[MACE-MPA-0 (machine-learned potential)] rhombohedral LuZnPO (R3̄m): polycrystalline shear modulus in the Voigt-Reuss-Hill approximation = 53.34 GPa, VRH-averaged elastic modulus E = 137.8 GPa, elastic modulus C11 = 190.0 GPa, elastic modulus C12 = 75.62 GPa, elastic modulus C13 = 65.41 GPa, elastic modulus C33 = 197.3 GPa
[SevenNet-l3i5 (machine-learned potential)] orthorhombic PtGaAl₂ (Cmcm): polycrystalline shear modulus in the Voigt-Reuss-Hill approximation = 13.41 GPa, VRH-averaged elastic modulus E = 38.63 GPa, Hill-averaged Poisson ratio = 0.440, longitudinal wave speed c_L in a polycrystal = 3.981 km s⁻¹, speed of sound (shear waves, polycrystal) = 1.301 km s⁻¹, Debye temperature Θ_D from the average sound velocity = 172.5 K
[SevenNet-l3i5 (machine-learned potential)] tetragonal K₅AgO₂S (P4/mmm): polycrystalline shear modulus in the Voigt-Reuss-Hill approximation = 11.52 GPa, VRH-averaged elastic modulus E = 29.87 GPa, elastic modulus C11 = 43.93 GPa, elastic modulus C12 = 6.85 GPa, elastic modulus C13 = 14.49 GPa, elastic modulus C33 = 68.24 GPa
[MACE-MPA-0 (machine-learned potential)] tetragonal SnGe₃Pb₆ (I4̄m2): polycrystalline shear modulus in the Voigt-Reuss-Hill approximation = 7.94 GPa, VRH-averaged elastic modulus E = 21.93 GPa, elastic modulus C11 = 43.13 GPa, elastic modulus C12 = 21.02 GPa, elastic modulus C13 = 26.96 GPa, elastic modulus C33 = 41.35 GPa
[SevenNet-0 (machine-learned potential)] hexagonal KBC (P6₃/mmc) (remark: doubtful: it relaxed to a cell whose proportions differ from the given one's by over 8%): polycrystalline shear modulus in the Voigt-Reuss-Hill approximation = 38.85 GPa, VRH-averaged elastic modulus E = 104.4 GPa, elastic modulus C11 = 359.1 GPa, elastic modulus C12 = 135.7 GPa, elastic modulus C13 = 86.53 GPa, elastic modulus C33 = 69.09 GPa
[SevenNet-l3i5 (machine-learned potential)] orthorhombic Cr₃Ru (Immm): polycrystalline shear modulus in the Voigt-Reuss-Hill approximation = 58.90 GPa, VRH-averaged elastic modulus E = 161.1 GPa, Hill-averaged Poisson ratio = 0.367, longitudinal wave speed c_L in a polycrystal = 5.708 km s⁻¹, speed of sound (shear waves, polycrystal) = 2.613 km s⁻¹, Debye temperature Θ_D from the average sound velocity = 379.1 K
[PET-OMAD-S (machine-learned potential)] cubic K₂HfWO₆ (Fm3̄m): polycrystalline shear modulus in the Voigt-Reuss-Hill approximation = 111.0 GPa, VRH-averaged elastic modulus E = 276.1 GPa, Hill-averaged Poisson ratio = 0.243, longitudinal wave speed c_L in a polycrystal = 6.865 km s⁻¹, speed of sound (shear waves, polycrystal) = 4.000 km s⁻¹, Debye temperature Θ_D from the average sound velocity = 564.2 K
[BLYP] rhombohedral K₃InCl₆ (R3̄): polycrystalline shear modulus in the Voigt-Reuss-Hill approximation = 6.31 GPa, VRH-averaged elastic modulus E = 16.38 GPa, elastic modulus C11 = 23.76 GPa, elastic modulus C12 = 10.76 GPa, elastic modulus C13 = 8.19 GPa, elastic modulus C33 = 20.44 GPa
[MACE-MPA-0 (machine-learned potential)] tetragonal CuIn₃P₂Se₂ (P4̄m2): polycrystalline shear modulus in the Voigt-Reuss-Hill approximation = 22.07 GPa, VRH-averaged elastic modulus E = 58.46 GPa, elastic modulus C11 = 93.02 GPa, elastic modulus C12 = 28.37 GPa, elastic modulus C13 = 46.84 GPa, elastic modulus C33 = 70.33 GPa
[MACE-MPA-0+D3(BJ) (machine-learned potential)] MgSiPAs (Cc): polycrystalline shear modulus in the Voigt-Reuss-Hill approximation = 24.97 GPa, VRH-averaged elastic modulus E = 67.78 GPa, Hill-averaged Poisson ratio = 0.357, longitudinal wave speed c_L in a polycrystal = 6.100 km s⁻¹, speed of sound (shear waves, polycrystal) = 2.874 km s⁻¹, Debye temperature Θ_D from the average sound velocity = 345.1 K
[SevenNet-0 (machine-learned potential)] hexagonal Sc₂HfO (P6₃/mmc) (remark: doubtful: it relaxed to a cell whose proportions differ from the given one's by over 8%): polycrystalline shear modulus in the Voigt-Reuss-Hill approximation = 17.52 GPa, VRH-averaged elastic modulus E = 50.59 GPa, elastic modulus C11 = 236.5 GPa, elastic modulus C12 = 217.8 GPa, elastic modulus C13 = 81.19 GPa, elastic modulus C33 = 184.8 GPa
[SevenNet-l3i5 (machine-learned potential)] monoclinic NiPtCu₈ (P2/m): polycrystalline shear modulus in the Voigt-Reuss-Hill approximation = 48.17 GPa, VRH-averaged elastic modulus E = 131.3 GPa, Hill-averaged Poisson ratio = 0.363, longitudinal wave speed c_L in a polycrystal = 4.640 km s⁻¹, speed of sound (shear waves, polycrystal) = 2.153 km s⁻¹, Debye temperature Θ_D from the average sound velocity = 313.8 K
[PET-OMat-S (machine-learned potential)] tetragonal W₂Mo₂Si₇Ge (I4mm): polycrystalline shear modulus in the Voigt-Reuss-Hill approximation = 155.3 GPa, VRH-averaged elastic modulus E = 371.2 GPa, Γ-point frequency of the computational cell's topmost phonon branch = 421.6 cm-1, mixing enthalpy with respect to P4/mmm WMoGe₄ and P4/mmm WMoSi₄ = 11.76 meV per atom, Hill-averaged Poisson ratio = 0.195, longitudinal wave speed c_L in a polycrystal = 7.032 km s⁻¹
[PET-OMAD-S (machine-learned potential)] orthorhombic Sn₂GeSiO₈ (Cmm2): polycrystalline shear modulus in the Voigt-Reuss-Hill approximation = 113.3 GPa, VRH-averaged elastic modulus E = 288.8 GPa, Hill-averaged Poisson ratio = 0.274, longitudinal wave speed c_L in a polycrystal = 7.631 km s⁻¹, speed of sound (shear waves, polycrystal) = 4.256 km s⁻¹, Debye temperature Θ_D from the average sound velocity = 648.2 K
[PET-OMAD-S (machine-learned potential)] Ag2LiAsTeSe3 (P1): polycrystalline shear modulus in the Voigt-Reuss-Hill approximation = 10.04 GPa, VRH-averaged elastic modulus E = 26.66 GPa, Γ-point frequency of the computational cell's topmost phonon branch = 376.4 cm-1, mixing enthalpy with respect to I4̄ Ag₂LiAsSe₄ and I4̄ Ag₂LiAsTe₄ = -7.987 meV per atom, Hill-averaged Poisson ratio = 0.327, longitudinal wave speed c_L in a polycrystal = 2.639 km s⁻¹
[PBEsol] monoclinic Na₂LiTaSSe₃ (Cm): polycrystalline shear modulus in the Voigt-Reuss-Hill approximation = 3.70 GPa, VRH-averaged elastic modulus E = 9.70 GPa, Γ-point frequency of the computational cell's topmost phonon branch = 431.4 cm-1, mixing enthalpy with respect to R3m Li₃TaSSe₃ and R3m Na₃TaSSe₃ = -4.021 meV per atom, Hill-averaged Poisson ratio = 0.312, longitudinal wave speed c_L in a polycrystal = 2.226 km s⁻¹
[PET-OMAD-S (machine-learned potential)] triclinic HgTlAlSeTe₃ (P1): polycrystalline shear modulus in the Voigt-Reuss-Hill approximation = 14.20 GPa, VRH-averaged elastic modulus E = 36.22 GPa, Hill-averaged Poisson ratio = 0.275, longitudinal wave speed c_L in a polycrystal = 2.607 km s⁻¹, speed of sound (shear waves, polycrystal) = 1.453 km s⁻¹, Debye temperature Θ_D from the average sound velocity = 152.5 K
[Stillinger-Weber (force field)] trigonal Cd₃Zn₃S₂Se₄ (P3m1): polycrystalline shear modulus in the Voigt-Reuss-Hill approximation = 34.21 GPa, VRH-averaged elastic modulus E = 87.43 GPa, elastic modulus C11 = 115.9 GPa, elastic modulus C12 = 44.74 GPa, elastic modulus C13 = 38.50 GPa, elastic modulus C33 = 115.1 GPa
[PET-OMAD-S (machine-learned potential)] tetragonal Cs₄TeSe (P4/mmm): polycrystalline shear modulus in the Voigt-Reuss-Hill approximation = 4.04 GPa, VRH-averaged elastic modulus E = 10.92 GPa, elastic modulus C11 = 17.03 GPa, elastic modulus C12 = 11.03 GPa, elastic modulus C13 = 8.49 GPa, elastic modulus C33 = 20.05 GPa
[LDA] BaCa3Pd (Pm-3m): polycrystalline shear modulus in the Voigt-Reuss-Hill approximation = 12.16 GPa, VRH-averaged elastic modulus E = 31.86 GPa, elastic modulus C11 = 50.86 GPa, elastic modulus C12 = 16.46 GPa, elastic modulus C44 = 9.61 GPa, Hill-averaged Poisson ratio = 0.310
[SevenNet-l3i5 (machine-learned potential)] hexagonal BaCaOS (P6₃mc): polycrystalline shear modulus in the Voigt-Reuss-Hill approximation = 16.55 GPa, VRH-averaged elastic modulus E = 44.36 GPa, elastic modulus C11 = 67.21 GPa, elastic modulus C12 = 31.70 GPa, elastic modulus C13 = 38.63 GPa, elastic modulus C33 = 63.22 GPa
[EAM (force field)] TiPtCu2 (Cmcm): polycrystalline shear modulus in the Voigt-Reuss-Hill approximation = 30.99 GPa, VRH-averaged elastic modulus E = 86.48 GPa, Hill-averaged Poisson ratio = 0.395, longitudinal wave speed c_L in a polycrystal = 3.976 km s⁻¹, speed of sound (shear waves, polycrystal) = 1.654 km s⁻¹, Debye temperature Θ_D from the average sound velocity = 233.6 K
[PET-OMat-S (machine-learned potential)] tetragonal RbKTe (P4/nmm): polycrystalline shear modulus in the Voigt-Reuss-Hill approximation = 5.95 GPa, VRH-averaged elastic modulus E = 15.28 GPa, elastic modulus C11 = 20.16 GPa, elastic modulus C12 = 4.37 GPa, elastic modulus C13 = 8.82 GPa, elastic modulus C33 = 24.48 GPa
[PBEsol] Ca5MgSe6 (Cm): polycrystalline shear modulus in the Voigt-Reuss-Hill approximation = 5.38 GPa, VRH-averaged elastic modulus E = 15.39 GPa, Γ-point frequency of the computational cell's topmost phonon branch = 256.3 cm-1, mixing enthalpy with respect to F4̄3m MgSe and F4̄3m CaSe = 11.39 meV per atom, Hill-averaged Poisson ratio = 0.429, longitudinal wave speed c_L in a polycrystal = 3.846 km s⁻¹